Crystal & Space group & Case & Method & Remark & Result \\
\hline
ordered Sc₀.₈₇₅In₀.₁₂₅N & C2/m, no. 12 & +0.75% [010] uniaxial strain & LDA & - & hole mass (harmonic mean over directions) 0.368 m_e \\
C₂CaO₆Sr & Pmc2₁, no. 26 & +2.25% equibiaxial strain in (001), other strain components zero & r2SCAN & doubtful & hole mass (harmonic mean over directions) 4.064 m_e \\
MgBi₂SnO₆ (magnesium bismuth tin oxide) & Cm, no. 8 & - & r2SCAN & - & hole mass (harmonic mean over directions) 1.596 m_e \\
ZnSiO3 & Imm2 & -3% uniaxial strain along [010], other dimensions held & PBE & - & hole mass (harmonic mean over directions) 0.986 m_e; energy relative to the unstrained cell 8.545 meV/atom; uniaxial stress, positive in tension -9.919 GPa \\